First-principles data

TaMoS4 in No. 6; r2SCAN+rVV10; density of states within about 0.2 eV of the Fermi energy: 0.402 states/eV per atom
MoSiC2 in No. 156; PBEsol; a-axis lattice constant: 3.094 angstrom; cell length c: 10.97 angstrom